DFT results

We ran r2SCAN meta-GGA on Ag-site Zn (site 1 of 2) in epsilon-Ag3Sn (1 in 24) and found that its density of states N(E) averaged over approximately E_F ± 0.4 eV is 0.260 states/eV per atom. We ran GGA-PBEsol on a neutral vacancy on the vanadium sublattice in vanadium germanide VGe3 (Pm-3n, #223) (32-atom cell) and found that its density of states N(E) averaged over approximately E_F ± 0.4 eV is 0.674 states/eV per atom, its spin polarization P close to the Fermi level is -10.22 %, its total magnetization of the cell is 10.09 Bohr magnetons and its maximum atom-resolved spin moment is 1.457 Bohr magnetons. We ran GGA-PBEsol on BSnTi2 (P6_3/mmc, #194) and found that its density of states N(E) averaged over approximately E_F ± 0.4 eV is 0.382 states/eV per atom. We ran GGA-PBEsol on a neutral vacancy on the Ta sublattice in tantalum titanium carbide Ta2TiC3 (I4/mmm, #139) (30-atom cell) and found that its density of states N(E) averaged over approximately E_F ± 0.4 eV is 0.252 states/eV per atom.